Calculated properties

ZnTe by PET-OMAD-S+D3(BJ) (machine-learned potential) -> bulk modulus B 54 GPa; vs experiment: bulk modulus = 50.9 GPa